Simulation summary

Calculations on Pt1 Te2 (#164) with HSE12s yield an average DOS within approximately ±0.2 eV of the Fermi level of 0.316 states/eV per atom and a Fermi-surface average of vF of 5.165 10⁵ m/s.
With r2SCAN, we obtain for Cu1 In1 O6 Sn2 (#146) (under uniaxial strain of +1% in the [11-20] direction) (remark: doubtful: the average over energy may be far from the value at the Fermi level itself, and can even change the other way) an average DOS within approximately ±0.2 eV of the Fermi level of 0.708 states/eV per atom.
Calculations on AuZn5 (P-62m) with PBEsol yield an average DOS within approximately ±0.2 eV of the Fermi level of 0.163 states/eV per atom and a relative energy E_rel (reference: Cmmm structure) of -45.74 meV/atom.
With SCAN, we obtain for Au1 In1 Ni4 (#12) (under an applied pressure of 2.5 GPa) an average DOS within approximately ±0.2 eV of the Fermi level of 1.194 states/eV per atom.
With LDA, we obtain for Ga4 Pt1 Ru3 (#166) an average DOS within approximately ±0.2 eV of the Fermi level of 0.329 states/eV per atom.
Calculations on Mn1 Ru3 V2 (#123) with mBEEF (remark: not the ground state) yield an average DOS within approximately ±0.2 eV of the Fermi level of 0.552 states/eV per atom, a spin polarization around the Fermi energy of 43.09 % and a largest atomic spin magnetic moment of 3.799 Bohr magnetons.
Calculations on Ca4 Pd3 Zn1 (#25) with OFR2 yield an average DOS within approximately ±0.2 eV of the Fermi level of 0.469 states/eV per atom.
Calculations on Ag1 Cl6 Cu1 (#149) with vdW-DF2 yield an average DOS within approximately ±0.2 eV of the Fermi level of 1.434 states/eV per atom.
With LDA (VWN), we obtain for Fe4 Ni1 Pd3 (#139) an average DOS within approximately ±0.2 eV of the Fermi level of 0.678 states/eV per atom, a spin polarization around the Fermi energy of -49.30 % and a largest atomic spin magnetic moment of 2.790 Bohr magnetons.
Calculations on Ag2 Ge2 U1 (#139) with HSE06 yield an average DOS within approximately ±0.2 eV of the Fermi level of 0.268 states/eV per atom, a spin polarization around the Fermi energy of 29.99 % and a largest atomic spin magnetic moment of 2.597 Bohr magnetons.
Calculations on Al1 Cu3 Nb1 (#63) (under uniaxial strain of +1.5% in the [001] direction) with LDA yield an average DOS within approximately ±0.2 eV of the Fermi level of 0.459 states/eV per atom.
With rev-vdW-DF2, we obtain for Nb1 Se4 Te2 V2 (#156) (spin-polarized, FM) an average DOS within approximately ±0.2 eV of the Fermi level of 0.771 states/eV per atom, a spin polarization around the Fermi energy of -22.33 % and a largest atomic spin magnetic moment of 0.899 Bohr magnetons.
Calculations on Cs2 F6 Sb1 (#225) with r2SCAN (remark: doubtful: the average over energy may be far from the value at the Fermi level itself, and can even change the other way) yield an average DOS within approximately ±0.2 eV of the Fermi level of 0.513 states/eV per atom.
Calculations on Ag2 Al1 Ba1 S4 (#121) with PBEsol yield an average DOS within approximately ±0.2 eV of the Fermi level of 0.372 states/eV per atom.
With rVV10, we obtain for Al1 Cu1 Pt1 Ru1 (#216) (remark: doubtful: the average over energy may be far from the value at the Fermi level itself, and can even change the other way) an average DOS within approximately ±0.2 eV of the Fermi level of 1.141 states/eV per atom.
With r2SCAN, we obtain for fcc Ag (+0.75% isotropic strain within the (110) plane) an average DOS within approximately ±0.2 eV of the Fermi level of 0.259 states/eV per atom, a Fermi-surface average of vF of 14.70 10⁵ m/s, an energy difference ΔE with respect to the unstrained lattice of 0.726 meV/atom and an avg. in-plane stress (+ = tension) of 1.081 GPa.
Calculations on Au1 F6 Zr1 (#225) with TPSS yield an average DOS within approximately ±0.2 eV of the Fermi level of 0.749 states/eV per atom.
Calculations on Al2 Co4 Nb1 Ta1 (#123) with HSE06 yield an average DOS within approximately ±0.2 eV of the Fermi level of 0.132 states/eV per atom, a spin polarization around the Fermi energy of 88.28 % and a largest atomic spin magnetic moment of 1.337 Bohr magnetons.
Calculations on MnAu2Sn (Fm-3m) with MS1 yield an average DOS within approximately ±0.2 eV of the Fermi level of 0.252 states/eV per atom, a Fermi-surface average of vF of 9.514 10⁵ m/s, a spin polarization around the Fermi energy of -34.46 % and a largest atomic spin magnetic moment of 4.163 Bohr magnetons.
Calculations on Ni1 Sc3 (#63) with rMS-RPBEl yield an average DOS within approximately ±0.2 eV of the Fermi level of 1.323 states/eV per atom.
Calculations on ordered NaSi0.75Ge0.25 (#25) with r2SCAN yield an average DOS within approximately ±0.2 eV of the Fermi level of 0.256 states/eV per atom.
With BLYP, we obtain for Bi1 Ca2 Sb3 Sn4 (#6) (under an applied pressure of 8 GPa) (remark: doubtful) an average DOS within approximately ±0.2 eV of the Fermi level of 0.357 states/eV per atom.
Calculations on Cu2 Ga5 Ti1 (#139) (+1% isotropic strain within the (001) plane) with optB88-vdW yield an average DOS within approximately ±0.2 eV of the Fermi level of 0.340 states/eV per atom.
Calculations on Ir7 Sn1 (#225) with r2SCAN (remark: doubtful: the average over energy may be far from the value at the Fermi level itself, and can even change the other way) yield an average DOS within approximately ±0.2 eV of the Fermi level of 0.743 states/eV per atom.
Calculations on Fe4 Mn1 Ni2 Pd1 (#47) with r2SCAN yield an average DOS within approximately ±0.2 eV of the Fermi level of 0.420 states/eV per atom, a spin polarization around the Fermi energy of -39.39 % and a largest atomic spin magnetic moment of 3.653 Bohr magnetons.
With r2SCAN, we obtain for Cu3 Mo1 Se4 (#215) (remark: doubtful: a missing or small moment may come from starting with too little spin, or none) an average DOS within approximately ±0.2 eV of the Fermi level of 0.825 states/eV per atom.
Calculations on Co5 Pd1 (#164) with HISS (remark: doubtful: the average over energy may be far from the value at the Fermi level itself, and can even change the other way) yield an average DOS within approximately ±0.2 eV of the Fermi level of 0.172 states/eV per atom and a spin polarization around the Fermi energy of 15.39 %.
With r2SCAN, we obtain for Sc4PdPt2Ga (R-3m) (+1.5% uniaxial strain along [0001], other dimensions held) an average DOS within approximately ±0.2 eV of the Fermi level of 0.518 states/eV per atom, an energy difference ΔE with respect to the unstrained lattice of 2.420 meV/atom and a uniaxial stress σ (positive in tension) of 2.841 GPa.
With optB88-vdW, we obtain for Nb2 Pd1 S6 (#12) (under an applied pressure of 0.5 GPa) an average DOS within approximately ±0.2 eV of the Fermi level of 0.170 states/eV per atom.
Calculations on a sheet of ZrSnS2Se2 (+0.5% biaxial strain in its plane) with WC yield an average DOS within approximately ±0.2 eV of the Fermi level of 0.141 states/eV per atom.
Calculations on K2NbBr2I4 (I4/mmm) with PBEsol yield an average DOS within approximately ±0.2 eV of the Fermi level of 0.873 states/eV per atom.
Calculations on S6 Ti2 W1 (#187) with r2SCAN yield an average DOS within approximately ±0.2 eV of the Fermi level of 0.293 states/eV per atom.